Calculated properties

Compound	Space group	Theory	Alloy formation enthalpy from the P4/nmm parent compounds PdCuSn and AuCuSn [meV/atom]
PdAuCu<sub>2</sub>Sn<sub>2</sub>	Imma, No. 74	PBEsol	3.782